DFT results

wurtzite gallium nitride in P63mc, calcium–phosphorus complex (Ca_Ga–P_N), net spin moment: 1 μB for charge 0, 0 μB for charge -1 by r2SCAN + one-dimensional multiphonon theory with HSE06 coupling (remark: the pair isn't bound at some charges; other routes probably dominate; such values missed their lab check badly, and real capture can be far faster) -> direct NMP electron capture cross section, 300 K, charge state 0 1.5e-21 cm²
w-aluminum nitride, native nitrogen interstitial, net spin moment: 1 μB for charge +2, 2 μB for charge +1 by HSE06 + one-dimensional multiphonon theory (remark: other routes probably dominate; depends on where the coupling is taken; such values missed their lab check badly, and real capture can be far faster) -> direct multiphonon-emission cross section for valence-band hole capture at 300 K, q = +1 1.1e-20 cm², direct multiphonon-emission cross section for valence-band hole capture at 150 K, q = +1 9.5e-22 cm², direct multiphonon-emission cross section for valence-band hole capture at 450 K, q = +1 4e-20 cm², hole capture coefficient Cp at 300 K by direct multiphonon capture, initial charge state +1 1e-13 cm³/s, Ea(σp) near 300 K, q = +1 before capture 0.09 eV
4H-silicon carbide, carbon–oxygen complex (C_i–O_i), net spin moment: 1 μB for charge -1, 0 μB for charge -2 by r2SCAN + one-dimensional multiphonon theory with HSE06 coupling (remark: such values missed their lab check badly, and real capture can be far faster) -> direct NMP electron capture cross section, 300 K, charge state -1 7.5e-21 cm²
alpha-Al2O3 in R-3c, Bi on Al's site, net spin 1 μB at charge +1 and 0 μB at charge 0 by HSE06 + one-dimensional multiphonon theory (remark: such values missed their lab check badly, and real capture can be far faster) -> direct multiphonon-emission cross section for valence-band hole capture at 300 K, q = 0 2.8e-20 cm², direct multiphonon-emission cross section for valence-band hole capture at 150 K, q = 0 1.4e-20 cm², direct multiphonon-emission cross section for valence-band hole capture at 450 K, q = 0 8.7e-20 cm², hole capture coefficient Cp at 300 K by direct multiphonon capture, initial charge state 0 2.3e-13 cm³/s, Ea(σp) near 300 K, q = 0 before capture 0.05 eV
beta-silicon nitride, germanium–hydrogen complex (Ge_Si–H_i), net spin moment: 1 μB for charge 0, 0 μB for charge -1 by r2SCAN + one-dimensional multiphonon theory with HSE06 coupling (remark: it has rearranged away from the named sites; one charge is never the lowest (negative U); such values missed their lab check badly, and real capture can be far faster) -> direct NMP electron capture cross section, 300 K, charge state 0 1e-23 cm²
β-gallium oxide in C2/m, substitutional phosphorus on the oxygen site, O site in a shell of 3 Ga, mean radius 1.87 Å, charge states +2 and +1 with net moments of 1 μB and 0 μB respectively, the +2 state being metastable by r2SCAN + one-dimensional multiphonon theory with HSE06 coupling (remark: one charge is never the lowest (negative U); other routes probably dominate; such values missed their lab check badly, and real capture can be far faster) -> direct NMP electron capture cross section, 300 K, charge state +2 4.9e-21 cm²
ZB gallium arsenide, tantalum in an interstitial position, net spin moment: 3 μB for charge +2, 2 μB for charge +1 by HISS + one-dimensional multiphonon theory with HSE06 coupling (remark: from an extrapolated curve; other routes probably dominate; such values missed their lab check badly, and real capture can be far faster) -> direct NMP electron capture cross section, 300 K, charge state +2 8.3e-18 cm²
m-hafnium oxide, calcium–vacancy complex (Ca_Hf–V_O), O site in a shell of 3 Hf, mean radius 2.08 Å, charge states +2 and +1 with net moments of 0 μB and 1 μB respectively, the +2 state being metastable by DD-r2SCAN + one-dimensional multiphonon theory with HSE06 coupling (remark: may be a broken-symmetry spin state; one charge is never the lowest (negative U); the host also self-traps holes; from an extrapolated curve; such values missed their lab check badly, and real capture can be far faster) -> direct multiphonon-emission cross section for valence-band hole capture at 300 K, q = +1 3.2e-17 cm²
cubic Y2O3 in Ia-3, vanadium (V, which isn't a vacancy) on Y's site, on the Y site with 6 O neighbours at a mean 2.28 Å, net spin 1 μB at charge +1 and 2 μB at charge 0 by HSE06 + one-dimensional multiphonon theory (remark: a real capture probably passes through an excited state; the host also self-traps holes; from an extrapolated curve; such values missed their lab check badly, and real capture can be far faster) -> direct multiphonon-emission cross section for valence-band hole capture at 300 K, q = 0 1.1e-18 cm², direct multiphonon-emission cross section for valence-band hole capture at 150 K, q = 0 4.1e-19 cm², direct multiphonon-emission cross section for valence-band hole capture at 450 K, q = 0 4e-18 cm², hole capture coefficient Cp at 300 K by direct multiphonon capture, initial charge state 0 7.3e-12 cm³/s, Ea(σp) near 300 K, q = 0 before capture 0.07 eV
antiferrodistortive strontium titanate, substitutional copper on the titanium site, net spin moment: 1 μB for charge +2, 0 μB for charge +1 by HISS + one-dimensional multiphonon theory with HSE06 coupling (remark: a lower electronic state was found; the carrier changes its orbital on the way; depends on the cell's size; may include a distortion of the host itself; from an extrapolated curve; other routes probably dominate; such values missed their lab check badly, and real capture can be far faster) -> direct multiphonon-emission cross section for valence-band hole capture at 300 K, q = +1 1.1e-17 cm²
wurtzite ZnO in P63mc, In on Zn's site next to a vacancy of Zn, net spin 2 μB at charge +1 and 1 μB at charge 0 by r2SCAN + one-dimensional multiphonon theory with HSE06 coupling (remark: one charge would lose its carrier to a band; depends on the cell's size; from an extrapolated curve; other routes probably dominate; such values missed their lab check badly, and real capture can be far faster) -> direct NMP electron capture cross section, 300 K, charge state +1 5.9e-24 cm²
rutile (titanium dioxide), titanium monovacancy, net spin moment: 2 μB for charge 0, 1 μB for charge -1 by HISS + one-dimensional multiphonon theory with HSE06 coupling (remark: one charge is never the lowest (negative U); one vibration describes it poorly; depends on the cell's size; other routes probably dominate; such values missed their lab check badly, and real capture can be far faster) -> direct NMP electron capture cross section, 300 K, charge state 0 1.6e-18 cm²
bixbyite indium oxide in Ia-3, substitutional technetium on the indium site, In site in a shell of 6 O, mean radius 2.19 Å, charge states +2 and +1 with net moments of 2 μB and 3 μB respectively, the +1 state being metastable by r2SCAN + one-dimensional multiphonon theory with HSE06 coupling (remark: the host also self-traps holes; the repulsion is overstated; such values missed their lab check badly, and real capture can be far faster) -> direct multiphonon-emission cross section for valence-band hole capture at 300 K, q = +1 6.5e-21 cm²
A-type lanthanum oxide, substitutional cobalt on the lanthanum site, net spin moment: 4 μB for charge 0, 3 μB for charge -1 by HISS + one-dimensional multiphonon theory with HSE06 coupling (remark: depends on where the coupling is taken; such values missed their lab check badly, and real capture can be far faster) -> direct NMP electron capture cross section, 300 K, charge state 0 4.8e-24 cm²
InGaZnO4 (IGZO) in P2/m, silicon–vacancy complex (Si_Ga–V_In), ordered cation arrangement, at the In site with 6 O nearest neighbours, mean distance 2.19 Å, net magnetization 2 μB in charge state 0 and 1 μB in charge state -1 by HSE06 + one-dimensional multiphonon theory (remark: one charge is never the lowest (negative U); the same atoms are lower as another defect; the carrier changes its orbital on the way; from an extrapolated curve; such values missed their lab check badly, and real capture can be far faster) -> direct NMP electron capture cross section, 300 K, charge state 0 2.7e-17 cm², direct NMP electron capture cross section, 150 K, charge state 0 9e-18 cm², direct NMP electron capture cross section, 450 K, charge state 0 5.6e-17 cm², direct multiphonon electron capture coefficient at 300 K for the defect in charge state 0 6.4e-10 cm³/s, thermal activation energy of σn near 300 K, electron capture at q = 0 0.05 eV
diamond (carbon), substitutional lithium, net spin moment: 2 μB for charge +1, 3 μB for charge 0 by DD-r2SCAN + one-dimensional multiphonon theory with HSE06 coupling (remark: the spin is unsure; other routes probably dominate; depends on where the coupling is taken; such values missed their lab check badly, and real capture can be far faster) -> direct multiphonon-emission cross section for valence-band hole capture at 300 K, q = 0 1.3e-24 cm²
rutile tin dioxide, substitutional gold on the tin site, net spin moment: 0 μB for charge +1, 1 μB for charge 0 by r2SCAN + one-dimensional multiphonon theory with HSE06 coupling (remark: the carrier changes its orbital on the way; from an extrapolated curve; such values missed their lab check badly, and real capture can be far faster) -> direct NMP electron capture cross section, 300 K, charge state +1 4.1e-15 cm²
diamond cubic silicon, boron–selenium complex (B_Si–Se_Si), net spin moment: 0 μB for charge +1, 1 μB for charge 0 by r2SCAN + one-dimensional multiphonon theory with HSE06 coupling (remark: from an extrapolated curve; other routes probably dominate; such values missed their lab check badly, and real capture can be far faster) -> direct NMP electron capture cross section, 300 K, charge state +1 3e-16 cm²
HfZrO4 in Pc, Y on Zr's site next to interstitial H, net spin 1 μB at charge +1 and 0 μB at charge 0, in a metastable form at charge 0 by DD-r2SCAN + one-dimensional multiphonon theory with HSE06 coupling (remark: the same atoms are lower as another defect; the host also self-traps holes; from an extrapolated curve; near or past the s-wave limit, so it only shows fast capture; such values missed their lab check badly, and real capture can be far faster) -> direct multiphonon-emission cross section for valence-band hole capture at 300 K, q = 0 3.1e-14 cm²